Relaxed structures from a DFT study of these cases:
- trimethylindium adsorbed on a full inhibitor layer of aniline (bound by aniline + OH* → C6H6N* + H2O; 4.2 per nm²) on amorphous HfO2 with 6.7 OH per nm²
- the reaction O-H* + InMe3 → O-InMe2* + CH4 (InMe3 = trimethylindium) at a full inhibitor layer of aniline (bound by aniline + OH* → C6H6N* + H2O; 4.2 per nm²) on amorphous HfO2 with 6.7 OH per nm²
- the reaction [C6H6N]* + InMe3 → Me* + [C6H6N]InMe2 (InMe3 = trimethylindium) at a full inhibitor layer of aniline (bound by aniline + OH* → C6H6N* + H2O; 4.2 per nm²) on amorphous HfO2 with 6.7 OH per nm²
- trimethylindium adsorbed on a full inhibitor layer of aniline (bound by aniline + OH* → C6H6N* + H2O; 4.2 per nm²), less one molecule per cell, on amorphous HfO2 with 6.7 OH per nm²
- the reaction O-H* + InMe3 → O-InMe2* + CH4 (InMe3 = trimethylindium) at a full inhibitor layer of aniline (bound by aniline + OH* → C6H6N* + H2O; 4.2 per nm²), less one molecule per cell, on amorphous HfO2 with 6.7 OH per nm²
- the reaction [C6H6N]* + InMe3 → Me* + [C6H6N]InMe2 (InMe3 = trimethylindium) at a full inhibitor layer of aniline (bound by aniline + OH* → C6H6N* + H2O; 4.2 per nm²), less one molecule per cell, on amorphous HfO2 with 6.7 OH per nm²

They can include metastable forms and reference structures, such as a clean host or a free molecule. Learned potentials proposed many of the starting structures, and made any amorphous part.

A slab (C27H43Hf28InN4O59), relaxed in r2SCAN+rVV10 with the first 49 atoms held:
162
Lattice="11.0452 0 0 -0.3012 10.8186 0 0 0 32.5" pbc="T T F"
H 3.936 6.808 6
O 4.147 7.473 6.655
H 0.503 1.544 7.021
H 2.618 3.776 7.005
O 1.034 0.885 7.479
O 1.971 3.436 7.627
H 6.892 8.544 7.691
O 1.544 9.102 7.869
O 9.528 8.735 8.066
Hf 3.057 7.979 8.209
H 4.377 10.627 8.22
O 2.018 6.307 8.3
O 4.565 9.685 8.312
O 6.901 8.257 8.61
Hf -0.088 9.996 8.559
O 10.165 4.413 8.75
Hf 2.333 1.742 8.914
O 4.261 1.958 8.916
Hf 1.026 4.792 8.981
H 6.879 6.044 8.958
O 9.872 0.572 9.287
O 6.962 5.309 9.578
O 7.571 2.533 9.751
Hf 8.725 8.243 9.782
O 1.72 0.124 9.932
Hf 5.617 9.168 10.042
O 1.548 3.061 10.13
Hf 8.717 4.309 10.109
O 3.958 7.954 10.117
Hf 5.618 2.347 10.356
O 9.403 6.454 10.389
O 10.53 9.066 10.431
O 5.564 0.263 10.567
Hf 8.797 1.012 10.78
O 7.66 9.826 10.836
O 0.983 5.385 10.872
O 5.046 4.194 10.951
O 6.887 7.56 10.973
O 9.74 2.813 11.216
Hf 6.206 5.764 11.69
O 1.466 8.172 11.661
Hf 0.733 10.249 11.7
Hf -0.152 6.857 11.828
Hf 0.517 3.438 11.92
O 7.726 4.499 11.956
O 4.279 2.079 12.061
O 6.846 1.814 12.203
Hf 3.387 7.977 12.179
O 5.192 9.052 12.168
O 9.961 0.184 12.266
O 0.994 1.493 12.348
O 4.179 6.128 12.354
Hf 5.16 0.299 12.648
O 10.288 5.039 12.6
O 2.788 10.193 12.554
Hf 4.044 3.95 12.816
O 9.401 8.105 12.804
Hf 7.378 8.694 12.758
O 2.069 4.029 13.141
O 6.754 6.891 13.481
O 6.704 10.46 13.506
Hf 7.477 3.158 13.571
O 5.808 4.346 13.611
O 0.434 9.907 13.73
O 0.388 6.868 13.917
Hf 10.776 1.067 13.988
O -0.051 3.155 14.212
O 2.986 8.105 14.242
O 8.853 1.761 14.3
O 4.467 0.034 14.562
Hf 10.247 5.151 14.587
O 3.873 2.813 14.769
O 8.294 4.716 14.813
Hf 10.14 8.619 14.757
Hf 2.236 10.097 14.771
O 6.487 1.904 14.939
O 7.928 8.754 14.887
H 5.715 4.974 14.976
O 1.587 1.219 15.053
Hf 1.871 3.343 15.092
Hf 7.891 0.169 15.171
O 3.177 5.203 15.181
Hf 7.476 6.677 15.387
Hf 1.898 6.84 15.375
O 9.612 10.542 15.386
O 9.491 6.833 15.617
O 0.758 5.034 15.848
Hf 4.839 1.508 15.919
O 5.823 5.421 15.897
O 0.946 8.618 15.872
H 7.695 3.558 16.631
O 6.526 0.179 16.722
N 3.089 10.701 16.844
Hf 4.144 4.89 16.937
O 2.662 3.344 17.067
O 3.124 6.791 17.122
H 3.814 10.035 17.123
H 0.747 0.265 17.188
N 6.837 7.43 17.275
H 5.845 7.305 17.454
H 6.301 10.439 17.518
N 5.264 2.963 17.595
C 7.68 3.388 17.698
H 9.414 7.991 17.679
H 2.192 3.15 17.89
H 9.774 3.777 17.937
C 2.735 0.379 17.999
C 1.357 0.614 18.011
H 2.973 7.192 17.987
C 7.346 8.349 18.165
H 4.55 2.703 18.279
C 6.473 3.067 18.325
C 8.729 8.589 18.269
C 8.846 3.513 18.44
H 1.407 5.459 18.397
H 10.745 1.492 19.039
H 5.432 8.873 19.012
C 6.499 9.087 19.022
C 3.478 0.762 19.127
C 0.769 1.309 19.062
N 3.977 5.035 19.053
H 4.541 0.528 19.162
C 9.226 9.52 19.168
H 10.299 9.663 19.231
H 3.314 8.576 19.364
C 1.604 5.371 19.46
H 4.828 4.803 19.562
C 6.476 2.869 19.713
C 8.842 3.315 19.818
C 2.919 5.127 19.918
C 7.01 10.019 19.919
H 10.608 5.731 19.961
C 8.378 10.255 19.992
C 1.528 1.754 20.14
C 2.884 1.445 20.179
H 5.547 2.614 20.214
H 6.327 6.392 20.194
C 0.552 5.512 20.35
H 1.973 7.922 20.329
C 7.648 2.99 20.447
H 9.754 3.42 20.392
C 2.914 8.471 20.377
H 6.33 10.565 20.565
H 9.077 0.167 20.685
H 2.692 9.475 20.737
H 1.073 2.319 20.946
H 3.48 1.743 21.035
C 3.088 4.956 21.315
C 6.195 6.596 21.258
H 7.624 2.834 21.52
H 6.963 7.315 21.549
H 4.06 4.643 21.687
C 0.743 5.385 21.725
H 6.368 5.675 21.819
In 4.238 7.423 21.755
C 2.014 5.081 22.194
H -0.086 5.509 22.41
H 2.185 4.946 23.256
C 3.78 7.627 23.876
H 2.712 7.779 24.033
H 4.311 8.485 24.295
H 4.096 6.742 24.43

A slab (C19H31Hf28N3O59), relaxed in r2SCAN+rVV10 with the first 49 atoms held:
140
Lattice="11.0452 0 0 -0.3012 10.8186 0 0 0 32.5" pbc="T T F"
H 3.936 6.808 6
O 4.147 7.473 6.655
H 0.503 1.544 7.021
H 2.618 3.776 7.005
O 1.034 0.885 7.479
O 1.971 3.436 7.627
H 6.892 8.544 7.691
O 1.544 9.102 7.869
O 9.528 8.735 8.066
Hf 3.057 7.979 8.209
H 4.377 10.627 8.22
O 2.018 6.307 8.3
O 4.565 9.685 8.312
O 6.901 8.257 8.61
Hf -0.088 9.996 8.559
O 10.165 4.413 8.75
Hf 2.333 1.742 8.914
O 4.261 1.958 8.916
Hf 1.026 4.792 8.981
H 6.879 6.044 8.958
O 9.872 0.572 9.287
O 6.962 5.309 9.578
O 7.571 2.533 9.751
Hf 8.725 8.243 9.782
O 1.72 0.124 9.932
Hf 5.617 9.168 10.042
O 1.548 3.061 10.13
Hf 8.717 4.309 10.109
O 3.958 7.954 10.117
Hf 5.618 2.347 10.356
O 9.403 6.454 10.389
O 10.53 9.066 10.431
O 5.564 0.263 10.567
Hf 8.797 1.012 10.78
O 7.66 9.826 10.836
O 0.983 5.385 10.872
O 5.046 4.194 10.951
O 6.887 7.56 10.973
O 9.74 2.813 11.216
Hf 6.206 5.764 11.69
O 1.466 8.172 11.661
Hf 0.733 10.249 11.7
Hf -0.152 6.857 11.828
Hf 0.517 3.438 11.92
O 7.726 4.499 11.956
O 4.279 2.079 12.061
O 6.846 1.814 12.203
Hf 3.387 7.977 12.179
O 5.192 9.052 12.168
O 9.965 0.185 12.263
O 1.001 1.491 12.35
O 4.179 6.127 12.351
Hf 5.152 0.295 12.645
O 10.281 5.037 12.587
O 2.792 10.19 12.555
Hf 4.045 3.956 12.817
O 9.398 8.11 12.8
Hf 7.373 8.693 12.76
O 2.072 4.023 13.143
O 6.748 6.89 13.476
O 6.698 10.46 13.515
Hf 7.483 3.153 13.566
O 5.811 4.338 13.61
O 0.438 9.913 13.728
O 0.381 6.868 13.908
Hf 10.78 1.071 13.986
O -0.05 3.154 14.197
O 8.853 1.753 14.298
O 2.988 8.11 14.251
O 4.458 0.047 14.565
Hf 10.238 5.147 14.57
Hf 10.142 8.617 14.75
O 3.88 2.824 14.801
O 8.289 4.704 14.819
Hf 2.231 10.083 14.773
O 7.923 8.748 14.891
O 6.5 1.913 14.962
H 5.718 4.953 14.962
O 1.581 1.23 15.078
Hf 1.874 3.359 15.096
Hf 7.898 0.159 15.175
O 3.192 5.23 15.162
Hf 7.479 6.662 15.384
Hf 1.888 6.814 15.374
O 9.616 10.54 15.377
O 9.493 6.828 15.597
O 0.749 5.022 15.814
Hf 4.853 1.503 15.918
O 5.822 5.388 15.891
O 0.947 8.629 15.862
H 7.569 3.534 16.643
O 6.525 0.159 16.727
N 3.123 10.673 16.856
Hf 4.171 4.875 16.958
O 2.609 3.426 17.124
H 3.878 10.014 17.056
H 0.901 0.654 17.241
O 2.896 6.635 17.202
N 6.918 7.37 17.292
H 9.433 8.222 17.485
H 6.293 10.405 17.51
H 6.029 7.021 17.635
N 5.177 2.922 17.685
C 7.593 3.35 17.706
H 2.199 2.96 17.864
H 9.677 3.813 17.871
H 2.831 7.1 18.037
C 2.84 0.252 18.073
C 1.519 0.721 18.128
C 7.388 8.344 18.138
C 8.733 8.756 18.117
H 4.487 2.617 18.373
C 6.418 3.002 18.375
C 8.781 3.512 18.408
H 10.243 10.018 18.922
C 4.686 5.618 19.033
C 9.194 9.751 18.961
H 5.508 8.652 19.146
C 6.541 8.98 19.075
H 4.319 10.745 19.24
C 3.596 0.288 19.258
C 1.008 1.269 19.301
H -0.016 1.627 19.308
H 5.723 5.428 19.329
H 4.442 6.637 19.351
H 4.076 4.956 19.675
C 6.474 2.785 19.755
C 8.825 3.323 19.785
C 7.016 9.975 19.921
C 8.344 10.382 19.864
H 5.566 2.523 20.288
H 9.747 3.478 20.334
C 3.071 0.815 20.43
H 9.011 0.347 20.514
C 1.779 1.33 20.458
C 7.664 2.949 20.45
H 6.34 10.44 20.63
H 3.681 0.83 21.327
H 1.374 1.753 21.368
H 7.677 2.797 21.524

A molecule (C8H12InN), relaxed in r2SCAN+rVV10:
22
C8H12InN
N 0.95 -0.308 0.26
C -0.009 -0.946 -0.503
C 0.241 -2.204 -1.078
C -0.721 -2.845 -1.843
C -1.962 -2.259 -2.064
C -2.221 -1.014 -1.5
C -1.266 -0.365 -0.734
H 1.795 -0.859 0.331
H 1.205 -2.675 -0.915
H -0.495 -3.815 -2.271
H -2.712 -2.762 -2.661
H -3.183 -0.538 -1.659
H -1.491 0.604 -0.304
In 1.001 1.507 1.245
C -0.752 2.742 1.176
H -0.985 2.986 0.14
H -0.605 3.663 1.735
H -1.598 2.199 1.598
C 2.946 1.696 2.144
H 3.492 2.523 1.691
H 2.858 1.894 3.212
H 3.513 0.778 1.999
